| crystal | system | functional | remark | valence band maximum below the vacuum level [eV] |
|---|---|---|---|---|
| indium gallium sulfide (InGaS2) | 2D sheet, bilayer, one layer rotated by 180°, S directly above In | PBE+D3(BJ) | doubtful | 6.34 |
| molybdenum sulfide (MoS2) | 2D sheet, bilayer, one layer rotated by 180°, S directly above Mo | HSE06 | - | 5.87 |
| gallium selenide (GaSe) | 2D sheet, untwisted bilayer, Se facing a hollow of the other layer | revPBE+D3(BJ) | - | 5.38 |
| BP | 2D sheet, bilayer, parallel stacking, B over B | r2SCAN+rVV10 | - | 4.99 |
| WSTe | 2D sheet | PBE+D3(BJ) | doubtful | 4.36 |
| bismuth telluride (Bi2Te3) | 2D sheet, 2L, θ = 180°, Te atop Te | PBE+D3(BJ) | - | 5.11 |
| molybdenum telluride (MoTe2) | 2D sheet, 2L, θ = 180°, Te atop Te | HSEsol | - | 5.30 |
| NiClBr | 2D sheet, bilayer, one layer rotated by 180°, Cl directly above Br | LDA | doubtful | 5.30 |
| Al2SeS | 2D sheet, untwisted bilayer, Se facing a hollow of the other layer | revPBE+D3(BJ) | doubtful | 5.82 |
| platinum selenide (PtSe2) | 2D sheet, parallel-stacked bilayer with Se directly above non-interfacial Se | PBE+D3(BJ) | - | 4.80 |
| lead bromide (PbBr2) | 2D sheet | HSE06@PBE | - | 7.62 |
| PtSSe | 2D sheet, bilayer, one layer rotated by 180°, Se directly above Pt | PBE+D3(BJ) | doubtful | 6.00 |